We ran r2SCAN+rVV10 on polar orthorhombic (Pca21) Hf0.5Zr0.5O2 with La on 6.25% of the cation sites and W on 3.12% of the cation sites (stress-free, one quasi-random Zr15Hf14La2WO64 cell) (remark: not checked against measurements) and found that its mean optical dielectric constant is 4.95.
When the etch step (*Si)3SiF + HF(g) + HF(g) → (*Si)2SiF2 + *SiH + HF(g) (HF breaking the Si-Si back bond, with a second HF as the proton's relay) on Si(111) with one H on each top Si atom (1.15 nm² surface cell) is calculated with r2SCAN+rVV10 (remark: the relay never takes the proton), the change in zero-point energy from the adsorbed state to the transition state is -0.14 eV and the ZPE(TS) − ZPE(separated reactants) is 0.01 eV.
When the band of the bend of OH bonded to Hf and two Zr (the lower in wavenumber of 2 such; one mode per cell) at the reacting site after the step O-HfCl3* + H2O → O-HfCl2(OH)* + HCl (earlier: HfCl4 binds at O-H and loses Cl as HCl) on hydroxylated (-111) surface of monoclinic ZrO2 with 4.5 bridging OH groups per nm² (cell area 1.3 nm²) is calculated with r2SCAN+rVV10 (remark: the product may have lower forms), the proportion of the band due to the named motion is 79 %.
We ran LAK on r2SCAN geometries on an O atom (bonded to 2 In and 1 Zn; 2.67 Å from the defect) at an O vacancy holding one H (charge +1; as H on metal; the missing O was bonded to 3 In; nearest metals In at 2.1 Å, In at 2.2 Å, In at 2.6 Å, Ga at 2.7 Å and Ga at 3.2 Å) in amorphous phase of In-Ga-Zn-O with 2:1:3 cation stoichiometry (remark: such values missed their lab check; a learned potential made the glass) and found that its ¹⁷O quadrupolar coupling constant C_Q is 4.84 MHz.
We ran RPBE on r2SCAN geometries on Cd migration by the vacancy mechanism in NiSi2 (Fm-3m) (on Si's site, paired with a vacancy of Si) (remark: not checked against measurements; an upper bound; activation energies built on it missed their lab check) and found that its 3D migration barrier is 1.05 eV and its highest transition-state energy among the impurity hops, referenced to the ground-state impurity–vacancy complex is 0.31 eV.
We ran PBE0-D3(BJ)/SMD//B3LYP-D4 on the aqueous-phase scission of the Si-O linkage by HF in the Si(CH3)(OH)2-OSiH3 cluster representing a low-κ SiCOH dielectric (no extra explicit H2O, [etchant] = 1 M, associative mechanism) (remark: this method missed its lab check) and found that its activation free energy at 25 °C (largest rise from the reactants or any earlier minimum) is 99.0 kJ mol⁻¹ and its log10 of the Eyring rate constant per bond (s⁻¹) at 25 °C and 1 M etchant is -4.6.
We ran HSE06-D3(BJ)//r2SCAN+rVV10 on the reaction BaH2* → Ba vacancy + BaH2(g) at a top Ba atom (originally bonded to 7 F) on (111) facet of BaF2 (1.48 nm² surface cell) (remark: not checked against measurements) and found that its energy required for desorption of the etch product is 5.81 eV.
When a Zn atom (bonded to 4 O at 1.92 to 2.02 Å) (the lower in coupling of 2 such) in non-crystalline In-Zn oxide of metal composition In:Zn = 1:5 (pristine, quenched model 5) is calculated with r2SCAN (remark: such values missed their lab check; a learned potential made the glass), the QCC C_Q for Zn-67 is -17.8 MHz and the EFG tensor asymmetry is 0.76.
When interstitial H near the Si2N2O/Si(001) interface (distance to interface 2 = 0.4 Å, in a-Si2N2O, CN(N) = 1 at q = +1, CN(N) = 1 at q = -1) is calculated with r2SCAN (remark: one site in one model; one charge is only metastable; the H stays a proton, with its electrons on the stack's own atoms; the same calculation in HSE06 missed its lab check), the thermodynamic charge-state transition energy (+1/0) from the top of the silicon valence band is 1.43 eV and the thermodynamic charge-state transition energy (+1/-1) from the top of the silicon valence band is 1.05 eV.
We ran r2SCAN on an Rh atom dissolved interstitially in amorphous CaMgSi2O6 (q = +1 e, Fermi level in mid-gap, arithmetic mean over the global-minimum sites of the cells) (remark: not checked against measurements; a learned potential made the glass) and found that its dissolution energy relative to bulk Rh is 2.66 eV and its solution energy referenced to the isolated Rh atom is -2.75 eV.
We ran r2SCAN on the V_O–Si_Y pair in C-type yttrium oxide (-3 charge state, on the yttrium site with 6 oxygen neighbors between 2.25 and 2.33 Å) and found that its atoms-in-molecules (AIM) charge of one yttrium atom 4.6 Å from the defect's center is 2.19 e.
We ran rev-vdW-DF2 on r2SCAN+rVV10 geometries on one Ne atom in non-crystalline TiSi2O6 (remark: not checked against measurements; a learned potential made the glass) and found that its median Ea for permeation (highest transition state on the easiest route through the glass vs. the free gas, n = 5 cells) is 0.53 eV.